Calculated properties

Compound & Symmetry & Theory & Result \\
\hline
Nb$_{2}$Cr$_{3}$Si & R$\bar{3}$m, No. 166 & r²SCAN & elastic stiffness C11 398 GPa; elastic stiffness C12 172 GPa; elastic stiffness C13 142 GPa; elastic stiffness C33 437 GPa; elastic stiffness C44 123 GPa; elastic stiffness C14 6.6 GPa \\
Y2GeSi & P21/m & r²SCAN & elastic stiffness C11 191 GPa; elastic stiffness C12 28.0 GPa; elastic stiffness C13 45.9 GPa; elastic stiffness C22 173 GPa; elastic stiffness C23 61.8 GPa; elastic stiffness C33 166 GPa \\
CuNbO$_{3}$ & P2$_{1}$/c, No. 14 & r²SCAN & elastic stiffness C46 8.4 GPa \\
SrCe2PN5 & I4/mcm & r²SCAN & elastic stiffness C11 261 GPa; elastic stiffness C12 88.4 GPa; elastic stiffness C13 104 GPa; elastic stiffness C33 308 GPa; elastic stiffness C44 104 GPa; elastic stiffness C66 57.9 GPa \\
Sr$_{3}$Ca$_{3}$Ru$_{4}$O$_{14}$ & P1, No. 1 & r²SCAN & elastic stiffness C11 223 GPa; elastic stiffness C12 141 GPa; elastic stiffness C13 104 GPa; elastic stiffness C22 226 GPa; elastic stiffness C23 129 GPa; elastic stiffness C33 259 GPa \\
TaFeNiAl & F$\bar{4}$3m, No. 216 & r²SCAN & elastic stiffness C11 304 GPa; elastic stiffness C12 153 GPa; elastic stiffness C44 131 GPa \\
LaYPd$_{2}$As$_{2}$ & P$\bar{3}$m1, No. 164 & r²SCAN & elastic stiffness C11 197 GPa; elastic stiffness C12 105 GPa; elastic stiffness C13 59.3 GPa; elastic stiffness C33 135 GPa; elastic stiffness C44 36.6 GPa; elastic stiffness C14 9.2 GPa \\
La$_{2}$RhGe & P2$_{1}$/m, No. 11 & r²SCAN & elastic stiffness C11 70.1 GPa; elastic stiffness C12 29.1 GPa; elastic stiffness C13 50.2 GPa; elastic stiffness C22 69.3 GPa; elastic stiffness C23 36.1 GPa; elastic stiffness C33 85.4 GPa \\
VNi$_{2}$Zn & P4/mmm, No. 123 & r²SCAN & elastic stiffness C11 338 GPa; elastic stiffness C12 89.1 GPa; elastic stiffness C13 158 GPa; elastic stiffness C33 270 GPa; elastic stiffness C44 129 GPa; elastic stiffness C66 45.3 GPa \\
Zn$_{2}$SnSe$_{4}$ & I$\bar{4}$, No. 82 & r2SCAN+rVV10 & elastic stiffness C16 -0.4 GPa \\
MnPd$_{7}$ & Cmmm, No. 65 & r²SCAN & elastic stiffness C11 274 GPa; elastic stiffness C12 101 GPa; elastic stiffness C13 146 GPa; elastic stiffness C22 267 GPa; elastic stiffness C23 153 GPa; elastic stiffness C33 219 GPa \\
Ba$_{2}$(TeO$_{2}$)(TeO$_{3}$) & Pm, No. 6 & r²SCAN & elastic stiffness C44 15.0 GPa; elastic stiffness C55 14.7 GPa; elastic stiffness C66 19.4 GPa; elastic stiffness C15 3.4 GPa; elastic stiffness C25 0.1 GPa; elastic stiffness C35 4.0 GPa \\
Y$_{2}$Rh$_{3}$GaSi$_{4}$ & P$\bar{4}$m2, No. 115 & r²SCAN & elastic stiffness C11 207 GPa; elastic stiffness C12 104 GPa; elastic stiffness C13 125 GPa; elastic stiffness C33 231 GPa; elastic stiffness C44 53.6 GPa; elastic stiffness C66 24.2 GPa \\
monoclinic ilvaite CaFe$_{3}$Si$_{2}$O$_{8}$(OH) & - & r2SCAN+U & elastic stiffness C46 2.0 GPa \\
CsVPS$_{5}$ & P$\bar{1}$, No. 2 & r2SCAN+rVV10 & elastic stiffness C44 5.7 GPa; elastic stiffness C55 8.8 GPa; elastic stiffness C66 2.1 GPa; elastic stiffness C14 -0.6 GPa; elastic stiffness C15 1.9 GPa; elastic stiffness C16 -0.4 GPa \\
K$_{2}$Sn(NH$_{2}$)$_{6}$ & R$\bar{3}$, No. 148 & r²SCAN & elastic stiffness C15 -4.5 GPa \\